1. rhombohedral MgNi4O8 (R-3m, No. 166): r2SCAN+U pressure derivative of the highest mode frequency 2.0 cm-1/GPa, γ_i of the highest-frequency mode 0.33, minimum of −∂ln ω_i/∂ln V over modes with ω_i ≥ 50 cm-1 0.05, incompressibility 106 GPa
2. cubic U4CoGa12 (Im-3m, No. 229): DFT (r2SCAN) (remark: without LO-TO splitting) highest Γ-point phonon frequency 228 cm-1
3. orthorhombic Ca2ZnMoN4 (Pmn21, No. 31): DFT (r2SCAN) phonon frequency ω of the mode with the highest Raman intensity 874 cm-1, percent of the area under the Raman spectrum due to the strongest band 29, Raman efficiency (strongest line) 480 ×10⁻⁹ per cm per sr, spectrally integrated Raman efficiency (all bands) 1600 ×10⁻⁹ per cm per sr, ⟨ε_∞⟩ 5.62
4. hexagonal CrMoSe2S2 (P-6m2, No. 187): r2SCAN+rVV10 average second-order on-site IFC of Cr atoms 231 N/m, average second-order on-site IFC of Mo atoms 394 N/m, average second-order on-site IFC of Se atoms 145 N/m, average second-order on-site IFC of S atoms 200 N/m